Simulation summary

| crystal | space group | system | method | remark | result |
|---|---|---|---|---|---|
| Nd2CoSb4 | P-4m2, No. 115 | - | r²SCAN+rVV10 | - | density ρ 7.51 g/cm^3; E_compound − E_competing phases 70 meV per atom; DOS at EF 0.41 per eV per atom |
| (11-20) Ca7Ta12SiO38 surface | R3, No. 146 | - | r²SCAN | perhaps lowered by a distortion | E_surf 0.92 J/m² |
| TaPd6In | P4/mmm, No. 123 | - | r²SCAN | - | mean atomic volume 15.6 A^3/atom |
| ordered InSb0.75P0.25 | Pmm2, No. 25 | - | r²SCAN+rVV10 | - | lowest antisite pair formation energy 1.66 eV |
| SrGa2O(BO3)2 | R-3c | (0001) surface | r²SCAN | - | E_surf 0.90 J/m² |
| ordered Bi4Ge2.5Si0.5O12 | I-4, No. 82 | - | r²SCANh | - | magnetic moment per atom 0.00 Bohr magnetons per atom |
| SrCu16Cd7Sn8S32 | I-42m, No. 121 | - | r²SCANh | - | magnetic moment per atom 0.00 Bohr magnetons per atom |
| Ga4Sb3As | P-43m | (110) surface | r²SCAN | on (110), next to Ga | energy of dissociatively adsorbed CH4 with adjacent fragments, using the r²SCAN functional -0.41 eV |
| (20-1) Ga2AlAsSe3 surface | Cm, No. 8 | - | r²SCAN | - | E_surf 0.52 J/m² |
| TaAl3 | Pm-3m, No. 221 | - | r²SCAN | - | magnetic moment per atom 0.00 Bohr magnetons per atom |
| BaAg2O2 | I41/amd | - | HSE | - | mean atomic volume 18.9 A^3/atom |
| Sr2PdGa | R3m, No. 160 | - | optB86b-vdW | - | mean atomic volume 32.9 A^3/atom |